First-principles data

r²SCAN-D4//ωB97X-D3(BJ) gives gaseous Co(tBu-dad)2 (name: bis(1,4-di-tert-butyl-1,4-diazabutadiene)cobalt) (remark: the quartet is spin-contaminated, so the true gap may differ much) an electronic energy of the quartet relative to the doublet of 0.42 eV.